low-density a-InGaZnO4 model with ρ = 4.75 g·cm⁻³, O atom (bonded to 2 In and 1 Ga; 3.63 Å from the defect) at an O vacancy (charge 0; the missing O was bonded to 3 In; nearest metals In at 1.9 Å, In at 2.0 Å, In at 3.0 Å, Zn at 3.3 Å and In at 3.6 Å)
functional: DFT-r2SCAN
remark: not checked against measurements; a learned potential made the glass; with the core hole its sign may differ
initial-state O 1s binding-energy shift (relative to its element's mean in the defect-free film): -0.17 eV
initial-state O 1s binding-energy shift (relative to the same atom without the defect): -0.16 eV